the (1 0 0) Hf1 Mg1 N2 surface (I4_1/amd, No. 141) was studied in r2SCAN, where its surface energy per unit area equals 1.39 J/m2.
the (1 2 0) CoScO3 perovskite surface (spin-paired calculation) was studied in r2SCAN (remark: may be polar), where its surface energy per unit area equals 2.07 J/m2.
Within r2SCAN, the (11-20) surface of Tl3VO4 (thallium(I) orthovanadate) (P6_3, No. 173) is found to have a surface energy per unit area of 0.17 J/m2.
Within r²SCAN+rVV10, the (0001) In1 Se3 Si1 surface (P-31m, No. 162) is found to have a surface energy per unit area of 0.14 J/m2.